DFT results

[hybrid DFT (HSE06)] TiTaNiGe5 (P4/mmm) (remark: without LO-TO splitting): highest phonon wavenumber at q = 0 (without LO–TO splitting) = 293 cm^-1
[DFT (PBEsol)] intermetallic La2Pd2Cu (C2/m) (remark: without LO-TO splitting): highest phonon wavenumber at q = 0 (without LO–TO splitting) = 196 cm^-1
[DFT (PBEsol)] AgSbF6 (Fm-3m) (remark: without LO-TO splitting): highest phonon wavenumber at q = 0 (without LO–TO splitting) = 609 cm^-1
[PET-OMAD-S (machine-learned potential)] intermetallic Sr2IrRhZn4 (Amm2) (remark: without LO-TO splitting): highest phonon wavenumber at q = 0 (without LO–TO splitting) = 216 cm^-1
[DFT (PBEsol)] intermetallic Ru4Ni5 (I4/mmm) (remark: without LO-TO splitting): highest phonon wavenumber at q = 0 (without LO–TO splitting) = 276 cm^-1
[DFT (PBEsol)] YCuS2 (C2/m) (remark: without LO-TO splitting): highest phonon wavenumber at q = 0 (without LO–TO splitting) = 338 cm^-1
[PET-OMat-S (machine-learned potential)] Zn5Se4Te (Immm) (remark: without LO-TO splitting): highest phonon wavenumber at q = 0 (without LO–TO splitting) = 162 cm^-1
[DFT (PBEsol)] intermetallic RhNiAl (P3m1) (remark: without LO-TO splitting): highest phonon wavenumber at q = 0 (without LO–TO splitting) = 374 cm^-1